Computed values

formula  symmetry  case  functional  remark  result
rhombohedral ScGe<sub>2</sub>BiTe<sub>5</sub>  R3m, No. 160  aluminum-on-germanium substitution (site 1 of 2), 25% Al-doped  DFT-LDA  -  DOS near E<sub>F</sub> (about ±0.4 eV) 0.295 states/eV per atom
orthorhombic Zr<sub>5</sub>Ge<sub>2</sub>Sb  Fmmm, No. 69  neutral antimony-on-germanium antisite, 32 atoms/cell  HSE12  -  DOS near E<sub>F</sub> (about ±0.4 eV) 0.574 states/eV per atom
trigonal Co-Ag-Cu compound Co<sub>5</sub>Ag<sub>2</sub>Cu  P3m1, No. 156  -  DFT (PBEsol)  -  DOS near E<sub>F</sub> (about ±0.4 eV) 0.868 states/eV per atom; DOS spin polarization near E<sub>F</sub> -59.86 %; maximum local spin moment 1.748 Bohr magnetons
tetragonal Ni-Ag-Cu compound NiAgCu<sub>2</sub>  I4/mmm, No. 139  neutral copper-on-silver antisite, 32 atoms/cell  DFT (r2SCAN)  -  DOS near E<sub>F</sub> (about ±0.4 eV) 0.604 states/eV per atom
tetragonal Mg-Sc-Ga compound MgScGa<sub>6</sub>  P4/mmm, No. 123  -  DFT (PBEsol)  -  DOS near E<sub>F</sub> (about ±0.4 eV) 0.408 states/eV per atom
BaAg3Sb2  C2/m  -  hybrid DFT (HSE06)  -  DOS near E<sub>F</sub> (about ±0.4 eV) 0.189 states/eV per atom
hexagonal Sc-Cu-Al compound Sc<sub>2</sub>Cu<sub>3</sub>Al  P6<sub>3</sub>/mmc, No. 194  neutral aluminum-site vacancy, 36 atoms/cell  hybrid DFT (HSE06)  doubtful: the average over energy may be far from the value at the Fermi level itself, and can even change the other way  DOS near E<sub>F</sub> (about ±0.4 eV) 0.516 states/eV per atom
trigonal HfZr<sub>3</sub>C<sub>2</sub>S<sub>2</sub>  P3m1, No. 156  -  DFT (PBEsol)  -  DOS near E<sub>F</sub> (about ±0.4 eV) 0.217 states/eV per atom
cubic molybdenum aluminum carbide Mo<sub>3</sub>Al<sub>2</sub>C  P4<sub>1</sub>32, No. 213  -  HISS  -  DOS near E<sub>F</sub> (about ±0.4 eV) 0.468 states/eV per atom
monoclinic Ta-W-Mo compound Ta<sub>4</sub>W<sub>3</sub>Mo<sub>4</sub>  C2/m, No. 12  -  DFT (PBEsol)  -  DOS near E<sub>F</sub> (about ±0.4 eV) 0.532 states/eV per atom
tetragonal Mn-Ir-Co-Ga compound Mn<sub>2</sub>IrCo<sub>3</sub>Ga<sub>2</sub>  P-4m2, No. 115  neutral cobalt-on-manganese antisite, 32 atoms/cell  DFT (PBEsol)  -  DOS near E<sub>F</sub> (about ±0.4 eV) 0.687 states/eV per atom; DOS spin polarization near E<sub>F</sub> 33.67 %; net μ<sub>spin</sub> per cell 32.74 Bohr magnetons; maximum local spin moment 2.828 Bohr magnetons
tetragonal Ta-Ni-Al compound Ta<sub>4</sub>NiAl  P4/mcc, No. 124  -  DFT (r2SCAN)  -  DOS near E<sub>F</sub> (about ±0.4 eV) 0.689 states/eV per atom
monoclinic La-Y-Fe-Ni compound LaY<sub>2</sub>Fe<sub>2</sub>Ni<sub>7</sub>  C2, No. 5  -  BEEF-vdW  doubtful: the average over energy may be far from the value at the Fermi level itself, and can even change the other way  DOS near E<sub>F</sub> (about ±0.4 eV) 0.903 states/eV per atom
hexagonal Ti<sub>4</sub>InN<sub>2</sub>S  P-6m2, No. 187  neutral titanium-site vacancy (site 2 of 2), 32 atoms/cell  HSEsol  -  DOS near E<sub>F</sub> (about ±0.4 eV) 0.362 states/eV per atom
ZrFeNiSi2  I-4m2  neutral Fe vacancy, 25-atom cell  hybrid DFT (HSE06)  -  DOS near E<sub>F</sub> (about ±0.4 eV) 0.294 states/eV per atom
tetragonal strontium calcium rhodium germanide SrCaRh<sub>2</sub>Ge<sub>2</sub>  P4mm, No. 99  tantalum-on-calcium substitution, 1 out of 4  MS0  -  DOS near E<sub>F</sub> (about ±0.4 eV) 0.480 states/eV per atom